## La,Sc-codoped m-ZrO2 (P21/c), 6.25% La and 6.25% Sc per cation site, compensating V_O on 3.12% of O sites, cell and ions relaxed to zero stress, single Zr28La2Sc2O62 SQS cell
HSE06 on r2SCAN+rVV10 geometries results
remark: not checked against measurements; a more distorted form of the stress-free polar phase is lower
ΔE vs. Pca2_1: -41.8 meV per formula unit

## antipolar Pbca phase of Hf0.5Zr0.5O2 with 12.5% cation-site Ta and 6.25% anion-site N substitution, cell and ions relaxed to zero stress, single Hf14Zr14Ta4O60N4 SQS cell
r2SCAN results
remark: not checked against measurements
ΔE vs. Pca2_1: -5.6 meV per formula unit